Calculated properties

Hf$_2$TlSe$_6$ (Immm) by r2SCAN+rVV10 -> formation energy per atom -1.1 eV atom⁻¹
Cs2PdBr6 (P-3m1) by r2SCAN+rVV10 -> formation energy per atom -1.1 eV atom⁻¹
WMgCa$_2$O$_6$ (R3) by DFT-r2SCAN -> formation energy per atom -3.0 eV atom⁻¹
CaSeO4 (I41/a) by optB86b-vdW -> formation energy per atom -1.8 eV atom⁻¹; vs experimental value: CaSeO4 (phase not stated): formation enthalpy = -1112.1 kJ/mol (powder, 298 K, solution calorimetry)